First-principles data

MnInBr3 in Pnma was studied in r2SCAN with spin–orbit coupling, where its orbital moments (spins along b, Mn) equals 0.013 μB and its orbital moments (spins along a, Mn) equals 0.014 μB. The 193Ir Mössbauer spectrum of tetragonal ScIr2Ga in P4/mmm, no. 123 was studied in r2SCAN, where its quadrupole splitting (Ir) equals 3.07 mm/s, its field gradient Vzz (Ir) equals 19.5 ×10²¹ V/m² and its field gradient's asymmetry (Ir) equals 0.33.